compound  symmetry  system  method  remark  defect formation enthalpy ΔH_f [eV]
Hf3ZrO8  P1  neutral O vacancy (site 1 of 8), 24-atom cell, from the pure elements  DFT (PBEsol)  doubtful: it includes the strain energy of another functional's geometry  6.4
Mg2Zr3O8 (magnesium zirconium oxide)  P6_3mc  neutral Mg-on-Zr antisite defect (MgZr), 26-atom supercell, referenced to the pure elements  r2SCAN meta-GGA  doubtful  7.0
W4S3Te5  P3m1  neutral Te vacancy (site 3 of 5), 48-atom cell, from the pure elements  DFT-LDA  doubtful: it includes the strain energy of another functional's geometry  2.5
GaAlP2 (gallium aluminum phosphide)  P3m1  neutral vacancy on the Ga sublattice (VGa), 36-atom supercell, referenced to the pure elements  DFT-LDA  doubtful: it includes the strain energy of another functional's geometry  4.7
GeSi3  P1  neutral H interstitial defect (H_i), 24-atom cell, Si-rich growth conditions  DFT (PBEsol)  -  1.4
HfZr3O8 (hafnium zirconium oxide)  Amm2  neutral interstitial Zr (Zr_i), 24-atom supercell, referenced to the pure elements  DFT (PBE)  doubtful: it includes the strain energy of another functional's geometry  3.9
TlInN2 (thallium indium nitride)  P3m1  neutral Tl-on-In antisite defect (TlIn) (site 2 of 2), 32-atom supercell, referenced to the pure elements  DFT (PBE)  doubtful: it includes the strain energy of another functional's geometry  1.9
Mn2GaAl2Ge (manganese gallium aluminum germanide)  P4mm  neutral vacancy on the Ga sublattice (VGa), 24-atom supercell, referenced to the pure elements  MACE-MPA-0 (machine-learned potential)  -  2.0